Simulation summary

Within RPBE//r²SCAN+rVV10, the ligand transfer F* + SiCl2(CH3)2 → Cl* + SiFCl(CH3)2, which hands Cl to the added Zn atom (originally bonded to 5 F) on ZnF2(110) with a single extra ZnF2 formula unit (1.65 nm² cell) (remark: not checked against measurements; the product has a lower form) is found to have an overall reaction energy, separated reactants to separated products of -1.01 eV and a desorption energy of the gaseous reaction product of -0.11 eV.

A Ga atom (bonded to 5 O at 1.84 to 2.22 Å) in a-In-Ga-O (cation ratio In:Ga = 1:2) (defect-free, quenched sample 4) was studied in HSE06 on r²SCAN geometries (remark: such values missed their lab check; a learned potential made the glass), where its ⁷¹Ga quadrupolar coupling constant C_Q equals -18.0 MHz.

diamond (100) surface, initially bare with (2×1) symmetric dimers, with 11.9 × 10¹⁴ Cl atoms/cm² adsorbed (1.01 nm² cell) was studied in HSE06//r²SCAN+rVV10 (remark: r2SCAN+rVV10 missed its lab check on level shifts; r2SCAN+rVV10's magnetism here may be an artefact), where its modification-induced vacuum level shift, measured against the potential deep inside the slab equals 0.02 eV.

the MoI4···CH3OH precursor complex on the gas-phase protolysis pathway to Mo(CH3O)I3 + HI (triplet) was studied in r²SCAN-D4//ωB97X-D3(BJ) (remark: not checked against measurements), where its 298 K enthalpy referenced to the isolated reactants equals -49.6 kJ/mol.

gaseous Sr(C5Me5) (name: (pentamethylcyclopentadienyl)strontium) was studied in binary-encounter-Bethe (BEB) theory on Hartree-Fock orbitals with an ωB97M-V threshold (remark: this method missed its lab check), where its peak electron-impact TICS equals 29.4 Å².

Aluminum-site nickel (NiAl) in luzonite Ga0.75Al0.25As (space group P-43m, cubic) (an ordered alloy) was studied in r²SCAN with HSE06 band edges (remark: such peaks were too low in GaN; this method missed its lab check on levels), where its emission peak energy for radiative electron capture in charge state 0 equals 0.92 eV.

Within binary-encounter-Bethe (BEB) theory on G0W0 levels//ωB97X-D3(BJ), gaseous SiH2(SiMe3) (name: dihydrido(trimethylsilyl)silicon) (remark: not checked against measurements) is found to have a 50 eV total electron ionisation (EI) cross-section of 17.7 Å², a 70 eV total electron ionisation (EI) cross-section of 18.0 Å², a 100 eV total electron ionisation (EI) cross-section of 16.9 Å², a 200 eV total electron ionisation (EI) cross-section of 12.7 Å², a 500 eV total electron ionisation (EI) cross-section of 7.16 Å² and a 1000 eV total electron ionisation (EI) cross-section of 4.27 Å².

cleavage of bromine from surface-bound SiHBr2, with SiHBr and Br both staying adsorbed, on tetragonal WSi2(112) terminated by silicon was studied in harmonic transition-state theory on rev-vdW-DF2 (remark: this method missed its lab check on barriers; no saddle, as the path falls straight to the products), where its log10(k1/s⁻¹), forward step, T = 200 °C equals 11.3, its log10(k1/s⁻¹), forward step, T = 300 °C equals 11.4 and its log10(k1/s⁻¹), forward step, T = 400 °C equals 11.5.

the reaction chd* → cyclo[CH2CHCHCHCHCH]* + H* on Ru(0001) precovered with 11.8 F per nm² (1.02 nm² cell, chd: 1,3-cyclohexadiene) was studied in rev-vdW-DF2 (remark: this method missed its lab check on clean surfaces' barriers; includes a transfer of charge that depends on the cell, and is probably overstated; the barrier may be too low, as DFT didn't follow the whole path), where its activation barrier relative to the adsorbed reactant equals 0.69 eV.

Gallium-site copper (CuGa) in GaN (gallium nitride) (neutral, 2 unpaired electrons, 1e20 defects/cm³, 300 K, relaxation-time approximation) was studied in PBEsol (partly with r²SCAN force constants) + T-matrix and Boltzmann transport (remark: the same calculation in r2SCAN missed its lab check; leaves out scattering by the defect's spin or reorientation; rough, as its electronic state depends on the k-points; sensitive to a small gap between the defect's levels), where its ν at 50% cumulative κL equals 4.5 THz and its phonon MFP at 50% thermal conductivity accumulation equals 110 nm.

Within DD-PBE0 on HSE06 geometries, the calcium-lithium pair (CaGa–LiGa) in monoclinic gallium oxide (charge 0, spin 1/2, on the Ga site with 4 O at a mean 1.84 Å and the Ga site with 6 O at a mean 2.00 Å, about C1 symmetry, nucleus: O with 3 Ga at 1.84 to 1.94 Å, 2.57 Å from the atom with the most spin) is found to have a ¹⁷O hyperfine coupling (Axx + Ayy + Azz)/3 of -3.44 MHz, an A_dip(¹⁷O) (A∥ = A_iso + 2A_dip) of -2.36 MHz, a ¹⁷O nuclear quadrupole coupling e²Qq/h of 7.03 MHz and a Voronoi atomic spin population ρ of 0.011 electrons.

Within harmonic transition-state theory on optB88-vdW//rev-vdW-DF2, O abstraction from adsorbed cyclo[CH(O)CHCHCHCH] by the Rh(100) surface to form Cp(ads) and O(ads) (remark: the same calculation in rev-vdW-DF2 missed its lab check on barriers) is found to have a log10(k1/s⁻¹), forward step, T = 200 °C of 6.5, a log10(k1/s⁻¹), forward step, T = 300 °C of 7.7, a log10(k1/s⁻¹), forward step, T = 400 °C of 8.6 and a log10 of the reverse rate coefficient in s⁻¹ per surface site at 300 °C, for unit coverages of the reacting species of -1.0.